First-principles data

Compound; Symmetry; Method; Formation energy [eV per atom]
orthorhombic Ti4MoSi3; Cmmm; PET-OMAD-S (machine-learned potential); -0.60